DFT results

According to r2SCAN, CoNiSi4 (R-3m) (+3% uniaxial strain along [0001]) has a density of states within about 0.2 eV of the Fermi level of 0.172 states/eV per atom. At the PW91 level, tetragonal ordered FeS0.25Te0.75 (P4mm, No. 99) shows a density of states within about 0.2 eV of the Fermi level of 0.686 states/eV per atom, a spin polarisation near the Fermi level of -8.23 % and a largest spin moment on one atom of 1.866 μB. At the PET-OMAD-S (machine-learned potential) level, monoclinic ordered Ge0.5Si2.5N4 (Pm, No. 6) ((001) in-plane biaxial strain of -0.75%) shows a volume of 10.7 Å³/atom. In the lab, unstrained SiC (phase not stated) shows a hole mass of 1 m_e (mean value). At the PBE level, trigonal SiC (P3m1, No. 156) ((10-10) in-plane biaxial strain of -1.5%) shows a hole mass (harmonic mean over directions) of 0.557 m_e, an energy relative to the unstrained cell of 8.828 meV/atom and a mean in-plane stress, positive in tension of -8.431 GPa.